the reaction SiCl2F* → SiCl2* + F* on Mo/Si-terminated tetragonal MoSi2(110) was studied in r²SCAN+rVV10//rev-vdW-DF2 (remark: not checked against measurements), where its reaction energy relative to isolated adsorbed species, without coadsorbate interactions equals 0.43 eV. Within G0W0@ωB97X-D3(BJ)//ωB97X-D3(BJ), gaseous Bi(NH2)3 (name: triamidobismuth) is found to have an IE of occupied level 1, numbered from the top with degenerate levels merged of 8.5 eV. The reaction Ta-O + CH3OH → Ta-OCH3 + H-O of one molecule with one Ta-O bond in Ta$_2$O$_5$ (amorphous) (single 1.9 Å bond picked for low TS energy, attacked Ta 6-fold coordinated by O, leaving O 2-fold coordinated by Ta, bond angle at that O 130°) was studied in r²SCAN+rVV10 (remark: barely checked against measurements; a learned potential made the glass; other bonds change too; probably about 0.2 eV too low, to judge by coupled cluster on molecules; the search is unsure in glasses with a metal; the attacked bond doesn't fully break), where its saddle-point energy (isolated molecule + pristine glass taken as zero) equals 0.03 eV and its activation energy E$_a$ from the lowest-energy pre-reaction state at the bond equals 0.38 eV. The gallium–sulfur complex (Ga$_{\mathrm{Si}}$–S$_{\mathrm{C}}$) in 4H-SiC (P6$_3$mc, hexagonal) (4H polytype, charge 0, spin 1/2, on the hexagonal site of C and the hexagonal site of Si, about C1 symmetry, nucleus: Si with 3 C at 1.83 to 1.84 Å and 1 S at 2.19 Å, with the most spin) was studied in r²SCAN on HSE06 geometries (remark: may not be the lowest state of this charge; the cell is far too small for this state; sensitive to the k-mesh; the isotropic part lacks core polarization), where its isotropic hyperfine constant a(²⁹Si) equals -32.3 MHz and its anisotropic part b of the silicon-29 hyperfine interaction (where A∥ = a + 2b) equals -14.9 MHz. An ordered monolayer of the amine C10H6F17N (R-NH2 → RNH2*, R = 1H,1H,2H,2H-perfluorodecyl) on bare Ti(0001) (2.69 molecules per nm², 1 per cell) was studied in optB88-vdW on rev-vdW-DF2 geometries (remark: not checked against measurements; r2SCAN+rVV10's magnetism here may be an artefact; noisy by about 0.05 eV), where its work function of the bare surface equals 4.58 eV. Within rev-vdW-DF2, the dissociation of adsorbed SiH$_3$Cl into adsorbed SiH$_3$ and adsorbed Cl on the Si-terminated (011) surface of MnP-type RhSi (b < a < c setting) precovered with 10.1 F per nm² (A = 1.58 nm²) (remark: this method missed its lab check on clean surfaces' barriers; the layer has a lower arrangement that the search missed; the barrier may be too high, as the path starts above the reactants' lowest state; the surface itself rearranges; counts from the reactant's rearranged layer; the top may be too high, as its layer is in a higher form than the reactant's; may include a further rebuilding of the surface; a lower path, on which other bonds change too, may exist; DFT didn't follow the whole path) is found to have an energy of the activated complex relative to the reactant in the gas phase of 2.86 eV. Within LAK on r²SCAN geometries, an O atom (bonded to 2 In, 1 Ga and 1 Zn at 1.93 to 2.17 Å) in amorphous phase of In-Ga-Zn-O with 3:2:1 cation stoichiometry (quenched, defect-free, sample ID 3) (remark: such values missed their lab check; a learned potential made the glass) is found to have a ¹⁷O quadrupole coupling constant (C_Q) of 2.50 MHz. Ge/InP(110) (single adatom, bare surface) was studied in HSE06//r²SCAN+rVV10 (remark: the same calculation in r2SCAN+rVV10 missed its lab check on barriers), where its ΔE$_{hop}$, easy direction equals 0.335 eV and its adatom migration barrier for hopping in the second most favourable direction equals 0.660 eV. The band of the antisymmetric Mo-O stretch of O bonded to Mo (one mode per cell) at the reacting site after the step O-H* + O-MoO2Cl* → (O)2MoO2* + HCl (earlier: MoO2Cl2 binds at O-H and loses Cl as HCl) on Si(100)-(2×1), with one OH and one H on each dimer, and every OH on the same side of the row (1.2 nm² cell) was studied in rev-vdW-DF2 (remark: the product may have lower forms), where its harmonic frequency equals 937 cm^-1. Within r²SCAN+rVV10//rev-vdW-DF2, the reaction CH3OH* → CH3* + OH* on Ru(10-15) precovered with 1.2 chd per nm² (1.69 nm² cell, chd: 1,3-cyclohexadiene) (remark: not checked against measurements) is found to have a reaction energy relative to isolated adsorbed species, without coadsorbate interactions of -1.37 eV. an MFM capacitor at V = 0 (film: Pca21 HfO$_2$ (001), both electrodes: TiN (111) with Ti termination) (8 cation planes thick, rock-salt TiN strained to fit the film, abrupt single-domain model, polarization counted from cubic fluorite, with 1 O added for each outermost cation at its top interface, polarized toward the top interface) was studied in HSE06 band edges on the r²SCAN+rVV10 line-up (remark: this method missed its lab check), where its conduction-band offset from the electrode Fermi level (P away from the interface) equals 1.53 eV, its electron injection barrier at the electrode to which the polarization points equals 1.24 eV, its E$_F$ − E$_V$ at the interface that the polarisation points away from equals 4.60 eV and its hole barrier Φ$_h$ at the interface with positive bound polarization charge equals 4.89 eV. Within DFT (r2SCAN), InSb (F-43m) with Si on 1.56% of the In sites (2.3×10²⁰ cm⁻³) (periodic array of neutral dopants, at the undoped r2SCAN+rVV10 lattice, no spin-orbit coupling) (remark: not checked against measurements) is found to have a n/N$_D$ of 1.